A free-standing 1.29 nm thick (100) film of NiAl [Pm-3m] (9 atomic layers, both faces Al-terminated, with 6.1 H atoms/nm² adsorbed in an ordered layer on the top face) was studied in PBEsol on rescaled r2SCAN geometries (remark: not checked against measurements), where its hydrogen adsorption energy ΔE_ads per adatom (referenced to ½ H₂, negative if favorable, without zero-point correction) equals -0.36 eV.
A free-standing 0.59 nm thick (101) film of MoSi2 [I4/mmm] (6 atomic layers, both faces Si-terminated and cut 0.99 Å above the next Mo layer, with 7.4 H atoms/nm² adsorbed in an ordered layer on the top face) was studied in PBEsol on rescaled r2SCAN geometries (remark: not checked against measurements), where its hydrogen adsorption energy ΔE_ads per adatom (referenced to ½ H₂, negative if favorable, without zero-point correction) equals -0.66 eV.
A free-standing 0.66 nm thick (111) film of Rh [Fm3̄m] (thickness: 3 atomic layers, adsorbate: H (ordered, top side only), coverage: 8 atoms/nm²) was studied in PBEsol on rescaled r2SCAN geometries (remark: not checked against measurements), where its hydrogen adsorption energy ΔE_ads per adatom (referenced to ½ H₂, negative if favorable, without zero-point correction) equals -0.63 eV.
A free-standing 1.17 nm thick (010) film of NiSi [Pnma] (thickness: 7 atomic layers, adsorbate: H (ordered, top side only), coverage: 3.5 atoms/nm²) was studied in PBEsol on rescaled r2SCAN geometries (remark: not checked against measurements), where its hydrogen adsorption energy ΔE_ads per adatom (referenced to ½ H₂, negative if favorable, without zero-point correction) equals -0.46 eV.
A free-standing 1.04 nm thick (100) film of AlRu [Pm3̄m] (7 atomic layers, Al-terminated on both sides, ordered H adlayer of 5.6 atoms/nm² on the top surface) was studied in RPBE on rescaled r2SCAN geometries (remark: not checked against measurements), where its hydrogen adsorption energy ΔE_ads per adatom (referenced to ½ H₂, negative if favorable, without zero-point correction) equals 0.01 eV.
Within r2SCAN, a free-standing 0.73 nm thick (111) film of Mo [Im3̄m] (thickness: 8 atomic layers, adsorbate: H (ordered, top side only), coverage: 5.8 atoms/nm²) (remark: not checked against measurements) is found to have a hydrogen adsorption energy ΔE_ads per adatom (referenced to ½ H₂, negative if favorable, without zero-point correction) of -0.84 eV.
Within RPBE on rescaled r2SCAN geometries, a free-standing 1.84 nm thick (110) film of Al₂Cu [I4/mcm] (ordered hydrogen adsorption at 4.9 atoms/nm² on the upper face of a slab of 17 atomic planes, each side ending in Al initially 1.35 Å from the Al plane beneath) (remark: not checked against measurements) is found to have a hydrogen adsorption energy ΔE_ads per adatom (referenced to ½ H₂, negative if favorable, without zero-point correction) of -0.21 eV.
Within RPBE on rescaled r2SCAN geometries, a free-standing 0.69 nm thick (100) film of AsNb [I4₁md] (thickness: 4 atomic layers, adsorbate: H (ordered, top side only), coverage: 2.4 atoms/nm²) (remark: not checked against measurements) is found to have a hydrogen adsorption energy ΔE_ads per adatom (referenced to ½ H₂, negative if favorable, without zero-point correction) of -1.10 eV.
A free-standing 0.67 nm thick (111) film of Ir [Fm3̄m] (thickness: 3 atomic layers, adsorbate: H (ordered, top side only), coverage: 7.8 atoms/nm²) was studied in RPBE on rescaled r2SCAN geometries (remark: not checked against measurements), where its hydrogen adsorption energy ΔE_ads per adatom (referenced to ½ H₂, negative if favorable, without zero-point correction) equals -0.36 eV.
Within RPBE on rescaled r2SCAN geometries, a free-standing 1.1 nm thick (100) film of CoSi [P2₁3] (20 atomic layers, both surfaces ending in Co/Si, truncated 0.87 Å above the next Co/Si layer, ordered top-side H adsorbate layer, 5.2 × 10¹⁴ atoms/cm²) (remark: not checked against measurements) is found to have a hydrogen adsorption energy ΔE_ads per adatom (referenced to ½ H₂, negative if favorable, without zero-point correction) of -0.06 eV.